Simulation summary

| crystal | space group | system | theory | remark | result |
|---|---|---|---|---|---|
| reaction SiHBr* → SiH* + Br* on Si-terminated ZrSi2(021) (axes c < a < b) | - | - | harmonic transition-state theory on RPBE//rev-vdW-DF2 | - | 200 °C forward rate constant, log10(k/s⁻¹) 7.9; 300 °C forward rate constant, log10(k/s⁻¹) 8.7; 400 °C forward rate constant, log10(k/s⁻¹) 9.3; log10 k$_{b}$ (s⁻¹ per site, unit coverages) at 300 °C 2.9 |
| rutile-structured TiO$_{2}$ with Ti-site Ce substitution (4 in 8 f.u.) | - | single quasi-random cell, stress σ = 0, SG P1, a ≤ b (ideal rutile axes) | r²SCAN+rVV10 | not checked against measurements; the rutile cell is partly reconstructed | lattice parameter a 4.814 Å; length of lattice vector b 4.832 Å; cell parameter along the c axis 3.345 Å; cell volume per formula unit 38.67 Å³; maximum deviation of the cell angles from 90° 6.0 ° |
| H–Hf pair (neutral atoms, isolated) | - | collision: head-on, energy: CM frame, electronic state: lowest found | scalar-relativistic MP2 | not checked against measurements | distance of closest approach at 300 eV 0.3644 Å; distance of closest approach at 1000 eV 0.221 Å; distance of closest approach at 3000 eV 0.1273 Å |
| CH$_{3}$OH(ads) on Al-terminated CuAl$_{2}$(001), θ phase | - | - | rev-vdW-DF2 | - | adsorption zero-point energy difference, adsorbed minus free state 0.04 eV; q$_{Bader}$(ads) -0.18 e; ΔΦ$_{ads}$ at an area of 1.46 nm² per adsorbate -0.45 eV; highest harmonic vibrational frequency of the adsorbate 3093 cm⁻¹ |
| Mo(HI)(NH)I3 adsorbed on Mo/N-terminated β-Mo2N(001) | - | - | optB88-vdW//rev-vdW-DF2 | the same calculation in rev-vdW-DF2 missed its lab check; the program warned about an electronic state; some starts fell apart, so it may be short-lived | formation energy relative to Mo(s), HI(g), NH$_{3}$(g) and H$_{2}$(g) -6.76 eV |
| bare Ru(0001) | - | reaction HfCp(NMe2)3 → C11H22HfN3* + H* (by C-H scission; HfCp(NMe2)3 = (cyclopentadienyl)tris(dimethylamido)hafnium) at a full inhibitor layer of aniline (bound by aniline → C6H6N* + ½ H2; 1.9 per nm²), less one molecule per cell,, 1.57 nm² cell, gas at 10 Pa | transition-state theory on r²SCAN+rVV10 | not checked against measurements; with estimated vibrations | base-10 logarithm of the per-site net rate in s⁻¹ at 150 °C, assuming no competing reactions 4.1; base-10 logarithm of the per-site net rate in s⁻¹ at 250 °C, assuming no competing reactions 4.1; base-10 logarithm of the per-site net rate in s⁻¹ at 350 °C, assuming no competing reactions 4.0 |
| 4H-SiC | P6$_{3}$mc | As$_{Si}$–V$_{C}$ complex, hk configuration, Si(h) and C(k) sites, total magnetic moment 1 μ_B for q = 0 and 0 μ_B for q = -1 | r²SCAN + one-dimensional multiphonon theory with HSE06 coupling | depends on where the coupling is taken; such values missed their lab check badly, and real capture can be far faster | electron capture cross section by direct multiphonon emission at room temperature for the defect in charge state 0 3.7e-15 cm² |
| AlMe2Cl adsorbed on β-Si3N4(0001) with 6.0 NH2 and 6.0 NH per nm² | - | coverage 0.67 per nm², intact | CCSD(T)-corrected RPA+rSE//r²SCAN+rVV10 | not checked against measurements; counts from the monomer, though the vapour can be largely dimers | adsorbate binding energy E$_{b}$ (more negative = stronger binding) -1.69 eV |
| amorphous In-Ga-Zn oxide (In:Ga:Zn = 1:1:2) | - | O atom (bonded to 1 In, 1 Ga and 1 Zn; 2.36 Å from the defect) at an O vacancy holding two H (charge 0; as two H on metals; the missing O was bonded to 1 In, 1 Ga and 2 Zn; nearest metals In at 1.9 Å, Zn at 2.4 Å, Zn at 2.4 Å, Ga at 2.7 Å and Zn at 3.4 Å) | r2SCAN meta-GGA | not checked against measurements; a learned potential made the glass; includes a lasting rearrangement of the glass; with the core hole its sign may differ | initial-state contribution to the O 1s binding energy shift from the average over O atoms in the defect-free film 0.03 eV; O 1s BE shift (initial state only, same atom, defective minus pristine) -0.33 eV |
| Al adatom on a freestanding 2H-MoS$_{2}$ monolayer | - | - | r²SCAN+rVV10 | depends on the cell's size; a carrier spreads over the cell; not checked against measurements | E$_{f}$(q = 0), μ_Al = μ(fcc Al) 2.07 eV |
| amorphous InGaZnO4 of low density (5.53 g/cm³) | - | O atom (bonded to 1 In, 1 Ga and 2 Zn; 3.32 Å from the defect) at interstitial H (charge +1; as a hydroxyl; nearest metals Ga at 2.4 Å, Ga at 2.5 Å, In at 2.7 Å, Ga at 2.8 Å and In at 3.5 Å) | HSE06 on r²SCAN geometries | such values missed their lab check; a learned potential made the glass | electric quadrupole coupling constant C_Q of the O-17 nucleus -3.32 MHz |
| orthorhombic IrSi (iridium silicide) | Pnma | bound C–vacancy pair, with the vacancy on the Ir site,, C with 3 Si and 1 Ir neighbors, incl. vacancy formation, μ_C from CH$_{4}$ with H$_{2}$ released, μ_Ir from pure Ir | PBEsol on rescaled r²SCAN geometries | not checked against measurements | E$_{sol}$ (no ZPE) 5.15 eV; E$_{sol}$ incl. r2SCAN ZPE 4.61 eV |
| SiF$_{3}$N(CH$_{3}$)$_{2}$ on Si-terminated HfSi(210) (b < c < a setting) | - | - | detailed balance with unit sticking on r²SCAN+rVV10//rev-vdW-DF2 | the same calculation in rev-vdW-DF2 missed its lab check on binding energies | log10 of the desorption rate constant in s⁻¹ at 200 °C 7.6; log10 of the desorption rate constant in s⁻¹ at 300 °C 9.3; log10 of the desorption rate constant in s⁻¹ at 400 °C 10.6 |
| a 6-atom Mg cluster on monolayer WSe2 | - | unreacted with the surface | rev-vdW-DF2 | the same calculation in r2SCAN+rVV10 missed its lab check; rests on an intact structure that is metastable against reacting with the surface | energy of the heaped or upright form less the flat-lying form 0.33 eV |
| gas-phase ion-pair formation e⁻ + SeMeCl → SeMe⁺ + Cl⁻ + e⁻ | - | - | B2GP-PLYP-D3(BJ)//ωB97X-D3(BJ) | not checked against measurements | thermochemical threshold at 0 K 7.84 eV |
| α-cristobalite SiO2(101) with 4.9 Cl per nm² | - | etch step (*O)3SiCl + HF(g) → (*O)3SiF + HCl(g) (HF replacing Cl), 1.63 nm² cell | HSE06-D3(BJ)//r²SCAN+rVV10 | not checked against measurements | energy of adsorption before reaction (negative = favourable) -0.18 eV; reaction energy from separated reactants to separated products -0.42 eV; E(adsorbed products) − E(separated reactants) -0.62 eV; desorption energy of the gas-phase product 0.21 eV |
| H-passivated Si(100)-2×1 with each dimer atom bonded to one H | - | trichloro(cyclopentadienyl)hafnium adsorbed, 1.18 nm² surface unit cell | rev-vdW-DF2//r²SCAN+rVV10 | not checked against measurements | energy of molecular adsorption, with negative values meaning bound -0.45 eV |
| gas-phase reaction Rh(Me-amd)3 → Rh(Me-amd)2 + Me-amd | - | Me-amd: N,N'-dimethylacetamidinato | a collision-limit estimate on ωB97M(2)//PBE0-D3(BJ) | not checked against measurements | log₁₀ of the upper-bound high-pressure-limit rate coefficient in s⁻¹ at 200 °C -7.6; log₁₀ of the upper-bound high-pressure-limit rate coefficient in s⁻¹ at 300 °C -2.6; log₁₀ of the upper-bound high-pressure-limit rate coefficient in s⁻¹ at 400 °C 0.9 |
| wet-etch step in which aqueous H$_{3}$PO$_{4}$ breaks the Ge-O bond of Ge(GeH$_{3}$)$_{3}$-OH (a cluster representing germanium) | - | 3 added explicit waters, c(etchant) = 1 mol/L, along the associative path | r²SCAN-D4/SMD//B3LYP-D4 | this method missed its lab check; rough, as its top isn't a saddle | activation free energy at 25 °C (largest rise from the reactants or any earlier minimum) 54.2 kJ/mol; log10 of the Eyring rate constant per bond (s⁻¹) at 25 °C and 1 M etchant 3.3 |
| otherwise H-terminated Ge(001)-(2×1) | - | reaction Ge2H6(g) → GeH3* + GeH3* (dissociative adsorption) at the two atoms of one dimer (bare Ge and bare Ge), surface cell area 2.56 nm² | RPBE//r²SCAN+rVV10 | r2SCAN+rVV10 missed its lab check on barriers | activation energy from the adsorbed state 0.74 eV; apparent activation energy (TS relative to the separated reactants) 0.98 eV; ΔE‡_overall, largest rise from any state to a subsequent one 0.98 eV |
| fluorinated monoclinic HfO2(-111), with 18.3 F per nm² | - | F atom (bonded to Hf of the surface) of reacted F2 (split into 2 × F (on Hf)), coverage 0.76 per nm² | HSE06 ΔSCF on r²SCAN+rVV10 geometries | not checked against measurements; the surface is metastable, as it has a lower form; other products may be lower | F 1s binding energy minus that of F bonded to F in gaseous F$_{2}$ -4.27 eV |
| dissociative electron attachment to gas-phase NClBr$_{2}$ yielding Cl⁻ and NBr$_{2}$ | - | - | B2GP-PLYP-D3(BJ)//ωB97X-D3(BJ) | not checked against measurements | thermochemical threshold at 0 K -1.96 eV |
| m-ZrO$_{2}$ | - | Mg$_{i}$ center | HSE06 hybrid DFT | a lower state may be missing; a further charge may be stable; this method missed its lab check | highest stable defect charge state 2 e; lowest stable defect charge state 0.00 e |
| the reactant complex of the gas-phase ligand exchange WOCl4 + Al(N(CH3)2)3 → WO(N(CH3)2)Cl3 + Al(N(CH3)2)2Cl | - | singlet | ωB97X-D3(BJ) | - | r_Al–Cl (bond formed during the reaction) 3.67 Å; Mayer bond order (MBO) of the Al–Cl bond created during the reaction 0.00 |
| SiH$_{2}$F* on Mo(321) | - | - | rev-vdW-DF2 | - | q$_{Bader}$(ads) -0.68 e; ΔΦ$_{ads}$ at an area of 1.11 nm² per adsorbate 0.30 eV; highest harmonic vibrational frequency of the adsorbate 1465 cm⁻¹ |
| Mo adatom on bare GaAs(110) | - | - | DFT (PBEsol) | the same calculation in r2SCAN+rVV10 missed its lab check on metal adatoms; a lower site may have been missed; it lies within the top layers, so is no ordinary adatom; functionals disagree on its spin | E$_{ad}$, free-atom reference (negative for exothermic adsorption) -3.805 eV |
| (100) surface of θ (C2/m) Al2O3 | - | bare, lowest termination found | r²SCAN+rVV10 | not checked against measurements | surface energy 1.00 J/m² |
| amorphous multicomponent oxide with In, Ga and Zn cations in a mole ratio of 1:3:6 | - | O atom (bonded to 1 Ga and 3 Zn; to 1 Ga and 2 Zn without the defect; 2.94 Å from the defect) at an O vacancy holding two H (charge +2; as one H on metal and a hydroxyl; the missing O was bonded to 1 Ga and 3 Zn; nearest metals Ga at 1.7 Å, Zn at 2.0 Å, Zn at 2.1 Å, Zn at 2.4 Å and Ga at 3.3 Å) | HSE06 on r²SCAN geometries | such values missed their lab check; a learned potential made the glass; includes a lasting rearrangement of the glass | electric quadrupole coupling constant C_Q of the O-17 nucleus -3.46 MHz |
| amorphous indium gallium oxide with an atomic In:Ga ratio of 1:5 | - | Ga atom (bonded to 4 O; 3.69 Å from the defect) at an O vacancy holding two H (charge 0; as two H on metals; the missing O was bonded to 1 In and 3 Ga; nearest metals Ga at 2.1 Å, Ga at 2.1 Å, In at 2.3 Å, Ga at 2.8 Å and In at 3.5 Å) | r2SCAN meta-GGA | such values missed their lab check; a learned potential made the glass | nuclear quadrupole coupling constant C_Q of ⁷¹Ga 30.9 MHz; electric-field-gradient (EFG) asymmetry η 0.28 |
| ZrIr3B4 | P63/m | r2SCAN structure | r2SCAN meta-GGA | - | ballistic-limit conductance per cross-sectional area, current crossing the (0001) plane 0.539 ×10¹⁵ S/m²; ballistic-limit conductance per cross-sectional area, current crossing the (10-10) plane 0.302 ×10¹⁵ S/m²; ballistic-limit conductance per cross-sectional area, current crossing the (11-20) plane 0.302 ×10¹⁵ S/m²; ballistic-limit conductance per cross-sectional area, current crossing the (10-11) plane 0.499 ×10¹⁵ S/m² |
| gas-phase dissociative ionization e⁻ + Hf(iPr)(OMe)3 → Hf(iPr)(OMe)2⁺ (rearranged) + OCH3 + 2 e⁻ | - | - | ωB97M-V//ωB97X-D3(BJ) | not checked against measurements | thermochemical threshold at 0 K 10.86 eV |
| dissociation step Al(L)I* → Al(L)* + I* (L = N,N'-dimethylacetamidinate) on the Al/Ir-terminated IrAl(110) slab | - | Me-amd: N,N'-dimethylacetamidinate | rev-vdW-DF2 | this method puts whole depositions too far uphill | reaction energy with each species adsorbed separately -0.31 eV |